DFT results

When the displacement of 2 H2O from [Cu(H2O)6]²⁺(aq) by C5H5N(aq) to form [Cu(C5H5N)(H2O)4]²⁺(aq) (ligand, in any protonation state: pyridine) is calculated with ωB97M-V/SMD//B3LYP-D4 with no outer waters (remark: this method missed its lab check; the method's mean absolute error on like measurements is 8.1 log units), the binding constant expressed as log10 K at 25 °C is 4.3 and the ΔrG⦵(25 °C) is -24.5 kJ mol⁻¹.